First-principles data

1. amorphous InGaZnO4, In atom (bonded to 5 O; to 4 O without the defect; 2.20 Å from the defect) at an O vacancy (charge +2; the missing O was bonded to 3 In and 1 Zn; nearest metals In at 2.2 Å, In at 2.4 Å, Zn at 2.5 Å, In at 2.5 Å and Zn at 3.1 Å): HSE06 on r²SCAN geometries (remark: such values missed their lab check, which had only other elements; a learned potential made the glass) ¹¹⁵In quadrupole coupling C_Q (eQV_zz/h) 270 MHz